Relaxed structures from a DFT study of Tl on Si's site at the 90° Shockley partial in Si (Fd-3m)

They can include metastable forms and reference structures, such as a clean host or a free molecule. Learned potentials proposed many of the starting structures, and made any amorphous part.

The defect in the dipole's cell (Si575Tl, charge +1), relaxed in r2SCAN:
576
Lattice="18.8433 -18.9121 -0.0004 21.0148 18.9121 -0.0003 0 0 15.3992" pbc="T T T"
Si 16.448 -12.992 0.047
Si 23.081 -12.991 0.045
Si 18.665 -12.206 0.04
Si 25.256 -12.157 0.036
Si 11.95 -9.818 0.032
Si 14.18 -9.025 -0.002
Si 9.706 -5.786 0.048
Si 30.714 5.957 0.041
Si 32.955 6.711 0.048
Si 26.258 9.061 0.001
Si 21.79 9.848 -0.001
Si 28.494 9.867 0.033
Si 15.17 12.168 0.038
Si 21.758 12.211 0.044
Si 17.348 12.992 0.048
Si 21.011 -16.151 0.104
Si 16.556 -15.355 0.091
Si 7.474 -6.649 0.054
Si 9.696 -3.371 0.069
Si 31.78 -2.864 0.133
Si 5.07 -2.747 0.112
Si 35.359 2.75 0.108
Si 8.648 2.895 0.129
Tl 30.672 3.359 0.095
Si 4.345 3.567 0.103
Si 23.973 12.997 0.052
Si 17.248 15.343 0.106
Si 23.872 15.359 0.098
Si 19.424 16.159 0.109
Si 37.945 -0.395 0.199
Si 2.483 0.402 0.199
Si 4.738 -0.392 0.264
Si 35.688 0.393 0.269
Si 31.35 -0.578 0.544
Si 9.089 0.618 0.533
Si 29.065 -0.603 1.413
Si 11.359 0.626 1.422
Si 15.742 -0.396 1.686
Si 18.003 0.393 1.747
Si 24.663 0.403 1.689
Si 26.371 -5.922 1.84
Si 26.434 -3.583 1.799
Si 13.148 -3.472 1.822
Si 19.896 -3.541 1.823
Si 28.65 -2.887 1.781
Si 15.447 -2.741 1.815
Si 22.129 -2.738 1.812
Si 22.407 -0.387 1.75
Si 18.282 2.744 1.811
Si 24.933 2.754 1.836
Si 11.776 2.908 1.78
Si 20.515 3.548 1.822
Si 27.217 3.475 1.826
Si 13.989 3.594 1.797
Si 14.054 5.933 1.84
Si 15.292 -9.836 1.927
Si 21.944 -9.843 1.915
Si 28.52 -9.798 1.862
Si 17.523 -9.055 1.916
Si 24.142 -9.037 1.905
Si 30.739 -6.788 1.858
Si 17.557 -6.69 1.873
Si 24.164 -6.692 1.862
Si 13.084 -5.851 1.878
Si 19.788 -5.902 1.863
Si 20.632 5.909 1.865
Si 27.341 5.861 1.872
Si 16.26 6.701 1.862
Si 22.864 6.699 1.873
Si 9.686 6.798 1.857
Si 16.283 9.046 1.907
Si 22.902 9.064 1.919
Si 11.905 9.808 1.862
Si 18.481 9.849 1.919
Si 25.133 9.848 1.93
Si 17.698 -16.142 2.026
Si 19.898 -15.351 2.02
Si 13.083 -13.016 1.976
Si 19.782 -12.993 1.971
Si 15.311 -12.21 1.966
Si 21.982 -12.199 1.963
Si 10.812 -9.018 1.959
Si 10.827 -6.616 1.962
Si 32.919 -5.979 1.967
Si 6.32 -5.882 1.985
Si 32.858 -3.647 2.043
Si 6.245 -3.511 2.024
Si 35.001 -2.779 2.045
Si 8.468 -2.648 2.03
Si 5.44 2.768 2.039
Si 34.221 3.521 2.047
Si 7.57 3.66 2.041
Si 7.507 5.991 1.967
Si 29.588 6.678 1.965
Si 29.596 9.066 1.979
Si 18.446 12.205 1.968
Si 25.11 12.22 1.972
Si 20.645 13 1.976
Si 20.536 15.358 2.026
Si 22.736 16.151 2.031
Si 1.411 -0.4 2.117
Si 39.019 0.408 2.119
Si 34.642 -0.44 2.222
Si 5.806 0.421 2.212
Si 32.066 2.588 2.16
Si 8.085 -0.312 2.393
Si 32.375 0.275 2.445
Si 12.373 -0.306 3.416
Si 28.053 0.319 3.411
Si 25.756 -0.392 3.584
Si 14.665 0.404 3.586
Si 29.645 -3.751 3.732
Si 16.548 -3.539 3.747
Si 23.203 -3.527 3.739
Si 18.808 -2.753 3.744
Si 25.425 -2.737 3.715
Si 12.024 -2.646 3.739
Si 19.077 -0.401 3.68
Si 21.33 0.406 3.681
Si 14.995 2.747 3.715
Si 28.402 2.661 3.724
Si 17.216 3.537 3.739
Si 10.774 3.756 3.73
Si 18.637 -9.838 3.846
Si 25.224 -9.825 3.835
Si 27.422 -9.051 3.789
Si 14.166 -9.048 3.848
Si 20.852 -9.048 3.836
Si 14.195 -6.667 3.807
Si 20.884 -6.687 3.793
Si 27.424 -6.732 3.769
Si 29.643 -6.055 3.77
Si 16.449 -5.903 3.793
Si 23.098 -5.885 3.782
Si 21.588 2.759 3.753
Si 23.84 3.548 3.759
Si 17.325 5.895 3.783
Si 23.971 5.912 3.795
Si 10.779 6.061 3.771
Si 12.999 6.738 3.768
Si 19.539 6.696 3.794
Si 26.228 6.676 3.802
Si 13.002 9.059 3.79
Si 19.575 9.057 3.84
Si 15.2 9.834 3.835
Si 21.789 9.849 3.849
Si 16.454 -12.985 3.897
Si 23.08 -12.992 3.894
Si 18.67 -12.201 3.89
Si 25.255 -12.159 3.885
Si 11.927 -9.847 3.881
Si 7.471 -6.638 3.912
Si 9.706 -5.783 3.899
Si 9.696 -3.37 3.92
Si 30.744 3.376 3.936
Si 30.719 5.797 3.883
Si 32.948 6.666 3.898
Si 26.257 9.06 3.852
Si 28.487 9.884 3.895
Si 15.171 12.168 3.887
Si 21.758 12.211 3.895
Si 17.348 12.994 3.901
Si 23.973 12.997 3.902
Si 23.872 15.359 3.949
Si 21.009 -16.152 3.954
Si 16.585 -15.346 3.955
Si 31.778 -2.908 3.991
Si 5.07 -2.747 3.962
Si 2.482 0.402 4.049
Si 35.396 2.762 3.972
Si 8.649 2.896 3.978
Si 4.345 3.566 3.953
Si 17.247 15.346 3.964
Si 19.425 16.159 3.96
Si 4.738 -0.392 4.114
Si 37.953 -0.394 4.052
Si 35.7 0.402 4.121
Si 31.337 -0.639 4.408
Si 9.089 0.618 4.383
Si 29.059 -0.62 5.27
Si 11.358 0.626 5.271
Si 15.74 -0.398 5.536
Si 24.679 0.406 5.534
Si 26.43 -3.586 5.649
Si 28.644 -2.901 5.631
Si 22.416 -0.384 5.597
Si 18 0.392 5.598
Si 11.774 2.908 5.63
Si 13.987 3.594 5.646
Si 28.52 -9.798 5.712
Si 30.739 -6.788 5.708
Si 17.557 -6.691 5.722
Si 24.163 -6.692 5.712
Si 13.083 -5.856 5.727
Si 19.789 -5.901 5.713
Si 26.369 -5.924 5.689
Si 13.146 -3.475 5.672
Si 19.9 -3.54 5.672
Si 15.445 -2.744 5.665
Si 22.135 -2.735 5.66
Si 18.276 2.743 5.664
Si 24.973 2.753 5.663
Si 20.507 3.548 5.678
Si 27.278 3.483 5.662
Si 14.053 5.933 5.69
Si 20.632 5.909 5.716
Si 27.341 5.864 5.724
Si 16.258 6.702 5.711
Si 22.865 6.7 5.724
Si 9.687 6.798 5.707
Si 11.905 9.808 5.713
Si 13.088 -13.017 5.829
Si 19.784 -12.991 5.821
Si 15.316 -12.21 5.817
Si 21.984 -12.198 5.813
Si 15.291 -9.838 5.778
Si 21.945 -9.842 5.766
Si 17.523 -9.055 5.766
Si 10.813 -9.025 5.808
Si 24.142 -9.037 5.755
Si 10.826 -6.62 5.811
Si 32.923 -5.99 5.822
Si 6.317 -5.877 5.84
Si 7.507 5.992 5.817
Si 29.6 6.63 5.801
Si 16.283 9.047 5.756
Si 29.608 9.037 5.807
Si 22.901 9.065 5.77
Si 18.48 9.85 5.769
Si 25.132 9.847 5.781
Si 18.445 12.205 5.82
Si 25.109 12.22 5.822
Si 20.643 13.001 5.826
Si 17.711 -16.141 5.885
Si 19.907 -15.348 5.875
Si 32.861 -3.661 5.901
Si 6.245 -3.507 5.877
Si 34.988 -2.759 5.893
Si 8.468 -2.647 5.88
Si 31.955 2.66 5.898
Si 5.444 2.768 5.887
Si 34.183 3.521 5.868
Si 7.572 3.661 5.89
Si 20.536 15.359 5.877
Si 22.736 16.151 5.882
Si 1.414 -0.4 5.969
Si 39.023 0.409 5.972
Si 34.622 -0.41 6.064
Si 5.807 0.422 6.062
Si 8.086 -0.312 6.243
Si 32.338 0.322 6.255
Si 12.37 -0.307 7.265
Si 28.053 0.315 7.267
Si 25.756 -0.393 7.436
Si 14.662 0.403 7.435
Si 19.081 -0.4 7.527
Si 21.337 0.407 7.527
Si 27.424 -9.048 7.638
Si 20.883 -6.688 7.642
Si 27.426 -6.728 7.618
Si 29.647 -6.051 7.62
Si 16.449 -5.903 7.642
Si 23.098 -5.885 7.632
Si 29.649 -3.746 7.583
Si 16.55 -3.539 7.595
Si 23.203 -3.527 7.59
Si 18.811 -2.752 7.592
Si 25.425 -2.737 7.565
Si 12.023 -2.648 7.588
Si 14.989 2.747 7.565
Si 28.398 2.659 7.587
Si 21.608 2.76 7.593
Si 17.207 3.537 7.588
Si 23.871 3.547 7.594
Si 10.773 3.756 7.581
Si 17.323 5.895 7.633
Si 23.975 5.911 7.644
Si 10.779 6.06 7.621
Si 12.998 6.738 7.619
Si 19.538 6.697 7.643
Si 13.002 9.058 7.64
Si 16.454 -12.988 7.748
Si 23.083 -12.99 7.744
Si 18.67 -12.202 7.74
Si 25.257 -12.157 7.735
Si 11.927 -9.849 7.732
Si 18.636 -9.84 7.696
Si 25.226 -9.823 7.685
Si 14.166 -9.049 7.698
Si 20.851 -9.048 7.685
Si 14.196 -6.668 7.657
Si 9.706 -5.787 7.747
Si 30.716 5.799 7.746
Si 26.23 6.675 7.656
Si 19.573 9.056 7.689
Si 26.258 9.057 7.701
Si 15.201 9.829 7.687
Si 21.787 9.85 7.698
Si 28.496 9.859 7.733
Si 15.172 12.162 7.742
Si 21.757 12.212 7.744
Si 17.345 13 7.749
Si 21.023 -16.15 7.803
Si 16.561 -15.349 7.793
Si 7.475 -6.653 7.753
Si 9.695 -3.372 7.769
Si 31.777 -2.887 7.832
Si 5.069 -2.742 7.811
Si 35.36 2.759 7.809
Si 8.648 2.896 7.829
Si 30.728 3.384 7.772
Si 4.354 3.569 7.802
Si 32.948 6.663 7.75
Si 23.972 12.998 7.752
Si 17.24 15.356 7.809
Si 23.873 15.359 7.798
Si 19.421 16.161 7.809
Si 37.945 -0.392 7.9
Si 2.486 0.404 7.9
Si 4.74 -0.389 7.964
Si 35.687 0.403 7.97
Si 31.34 -0.608 8.243
Si 9.088 0.619 8.233
Si 29.065 -0.616 9.126
Si 11.358 0.626 9.121
Si 15.74 -0.398 9.383
Si 22.414 -0.384 9.446
Si 18 0.392 9.444
Si 24.677 0.406 9.385
Si 26.371 -5.923 9.538
Si 26.432 -3.584 9.5
Si 13.147 -3.475 9.521
Si 19.899 -3.54 9.521
Si 28.648 -2.899 9.483
Si 15.445 -2.744 9.513
Si 22.134 -2.735 9.51
Si 18.276 2.743 9.506
Si 24.972 2.752 9.516
Si 11.773 2.908 9.481
Si 20.508 3.548 9.513
Si 27.277 3.482 9.525
Si 13.986 3.594 9.498
Si 14.052 5.933 9.54
Si 15.291 -9.838 9.628
Si 21.947 -9.841 9.615
Si 28.52 -9.798 9.562
Si 17.523 -9.055 9.615
Si 24.143 -9.036 9.604
Si 30.739 -6.788 9.558
Si 17.557 -6.69 9.572
Si 24.165 -6.691 9.562
Si 13.083 -5.855 9.577
Si 19.789 -5.901 9.562
Si 20.632 5.909 9.563
Si 27.341 5.864 9.581
Si 16.259 6.7 9.563
Si 22.865 6.701 9.571
Si 9.687 6.798 9.557
Si 16.283 9.045 9.609
Si 22.901 9.065 9.617
Si 11.905 9.808 9.562
Si 25.132 9.848 9.628
Si 18.48 9.85 9.618
Si 17.716 -16.141 9.716
Si 19.909 -15.348 9.714
Si 13.089 -13.017 9.682
Si 19.786 -12.99 9.67
Si 15.316 -12.21 9.667
Si 21.985 -12.197 9.662
Si 10.813 -9.025 9.659
Si 10.826 -6.62 9.66
Si 32.92 -5.983 9.668
Si 6.318 -5.876 9.679
Si 32.855 -3.652 9.745
Si 6.245 -3.507 9.72
Si 34.986 -2.757 9.745
Si 8.467 -2.647 9.729
Si 31.956 2.659 9.721
Si 5.442 2.769 9.74
Si 34.184 3.521 9.722
Si 7.571 3.661 9.742
Si 7.507 5.992 9.667
Si 29.599 6.631 9.664
Si 29.608 9.037 9.66
Si 18.444 12.206 9.666
Si 25.109 12.221 9.67
Si 20.643 13.001 9.675
Si 20.536 15.359 9.724
Si 22.735 16.151 9.73
Si 1.413 -0.4 9.816
Si 39.022 0.409 9.817
Si 34.619 -0.408 9.919
Si 5.807 0.422 9.914
Si 8.086 -0.312 10.093
Si 32.337 0.324 10.107
Si 12.373 -0.306 11.114
Si 28.048 0.315 11.12
Si 25.752 -0.394 11.287
Si 14.665 0.404 11.285
Si 29.645 -3.752 11.435
Si 16.548 -3.539 11.444
Si 23.202 -3.527 11.439
Si 18.808 -2.753 11.441
Si 25.424 -2.738 11.416
Si 12.024 -2.646 11.438
Si 19.076 -0.401 11.375
Si 21.329 0.406 11.373
Si 14.995 2.747 11.414
Si 28.398 2.656 11.449
Si 21.589 2.76 11.433
Si 17.216 3.536 11.437
Si 23.84 3.549 11.429
Si 10.773 3.757 11.431
Si 18.638 -9.838 11.545
Si 25.224 -9.825 11.534
Si 27.422 -9.05 11.488
Si 14.166 -9.048 11.549
Si 20.853 -9.047 11.534
Si 14.196 -6.667 11.506
Si 20.884 -6.687 11.492
Si 27.424 -6.731 11.468
Si 29.644 -6.055 11.471
Si 16.449 -5.903 11.491
Si 23.098 -5.885 11.481
Si 17.325 5.894 11.483
Si 23.971 5.912 11.491
Si 10.779 6.061 11.472
Si 12.998 6.739 11.469
Si 19.539 6.696 11.492
Si 26.227 6.678 11.509
Si 13.002 9.059 11.491
Si 19.575 9.056 11.537
Si 26.256 9.062 11.548
Si 15.2 9.834 11.536
Si 21.789 9.849 11.548
Si 16.588 -15.346 11.627
Si 16.457 -12.985 11.597
Si 23.081 -12.992 11.594
Si 18.672 -12.199 11.589
Si 25.255 -12.159 11.585
Si 11.928 -9.847 11.583
Si 7.471 -6.637 11.595
Si 9.706 -5.783 11.596
Si 9.696 -3.369 11.617
Si 35.403 2.764 11.643
Si 30.74 3.377 11.606
Si 30.718 5.798 11.606
Si 32.948 6.666 11.602
Si 28.488 9.884 11.571
Si 15.17 12.169 11.59
Si 21.758 12.211 11.593
Si 17.347 12.996 11.596
Si 23.973 12.998 11.601
Si 23.872 15.359 11.647
Si 21.01 -16.151 11.654
Si 31.772 -2.892 11.68
Si 5.07 -2.747 11.661
Si 37.95 -0.394 11.745
Si 2.482 0.402 11.748
Si 8.648 2.896 11.68
Si 4.345 3.567 11.653
Si 17.246 15.349 11.654
Si 19.423 16.159 11.657
Si 4.738 -0.392 11.814
Si 35.699 0.405 11.817
Si 31.333 -0.617 12.092
Si 9.089 0.618 12.083
Si 29.052 -0.618 12.981
Si 11.359 0.626 12.971
Si 15.742 -0.396 13.234
Si 24.664 0.403 13.233
Si 28.644 -2.901 13.333
Si 22.406 -0.386 13.292
Si 18.003 0.393 13.295
Si 24.933 2.755 13.343
Si 11.776 2.908 13.33
Si 13.989 3.594 13.347
Si 28.52 -9.798 13.412
Si 30.739 -6.787 13.409
Si 17.557 -6.689 13.421
Si 24.162 -6.694 13.412
Si 13.085 -5.85 13.426
Si 19.788 -5.901 13.411
Si 26.369 -5.925 13.388
Si 26.428 -3.588 13.351
Si 13.148 -3.471 13.37
Si 19.896 -3.54 13.37
Si 15.447 -2.741 13.364
Si 22.129 -2.737 13.359
Si 18.282 2.743 13.359
Si 20.515 3.548 13.369
Si 27.214 3.482 13.351
Si 14.054 5.933 13.389
Si 20.632 5.909 13.414
Si 27.34 5.866 13.43
Si 16.259 6.701 13.411
Si 22.864 6.699 13.422
Si 9.686 6.798 13.408
Si 11.905 9.809 13.413
Si 13.086 -13.016 13.533
Si 19.783 -12.993 13.521
Si 15.313 -12.21 13.516
Si 21.982 -12.2 13.512
Si 15.293 -9.835 13.478
Si 21.944 -9.844 13.465
Si 17.523 -9.055 13.464
Si 10.814 -9.016 13.507
Si 24.141 -9.038 13.454
Si 10.827 -6.615 13.508
Si 32.918 -5.978 13.519
Si 6.32 -5.882 13.533
Si 32.063 2.602 13.459
Si 34.219 3.519 13.539
Si 7.507 5.992 13.517
Si 29.588 6.682 13.499
Si 16.283 9.046 13.456
Si 22.902 9.064 13.468
Si 29.598 9.068 13.488
Si 18.481 9.849 13.467
Si 25.132 9.849 13.479
Si 18.446 12.204 13.515
Si 25.109 12.22 13.52
Si 20.644 13 13.524
Si 17.7 -16.143 13.575
Si 19.898 -15.351 13.571
Si 32.856 -3.645 13.596
Si 6.245 -3.511 13.573
Si 34.997 -2.774 13.59
Si 8.468 -2.648 13.579
Si 5.44 2.768 13.589
Si 7.57 3.66 13.591
Si 20.536 15.358 13.574
Si 22.736 16.151 13.58
Si 1.411 -0.401 13.667
Si 39.019 0.408 13.667
Si 34.636 -0.431 13.757
Si 5.806 0.421 13.762
Si 8.085 -0.312 13.943
Si 32.374 0.306 13.933
Si 12.373 -0.306 14.965
Si 27.977 0.273 14.968
Si 25.711 -0.434 15.137
Si 14.666 0.404 15.135
Si 19.081 -0.397 15.227
Si 21.335 0.408 15.227
Si 27.424 -9.046 15.338
Si 20.876 -6.695 15.342
Si 27.427 -6.725 15.319
Si 29.648 -6.045 15.321
Si 16.456 -5.893 15.342
Si 23.088 -5.898 15.332
Si 29.657 -3.739 15.285
Si 16.554 -3.532 15.295
Si 23.183 -3.545 15.29
Si 25.398 -2.765 15.267
Si 18.812 -2.749 15.292
Si 12.024 -2.647 15.288
Si 28.205 2.592 15.273
Si 14.996 2.747 15.264
Si 21.602 2.761 15.292
Si 17.216 3.536 15.287
Si 23.86 3.548 15.294
Si 10.774 3.756 15.28
Si 17.325 5.894 15.332
Si 23.971 5.912 15.343
Si 10.779 6.06 15.321
Si 12.999 6.737 15.318
Si 19.54 6.696 15.343
Si 13.002 9.058 15.34
Si 18.632 -9.844 15.395
Si 25.226 -9.822 15.385
Si 20.847 -9.054 15.385
Si 14.205 -6.651 15.356
Si 26.224 6.679 15.355
Si 19.575 9.057 15.388
Si 15.2 9.833 15.385
